- CSe2 (carbon diselenide) (Pa-3, #205): LDA volume 26 Å³ per atom
- Sc5HfN6 (C2/m, #12), uniaxial ε_[100] = -1.5%, ε⊥ = 0: TM density of states within about 0.4 eV of the Fermi level 0.122 states/eV per atom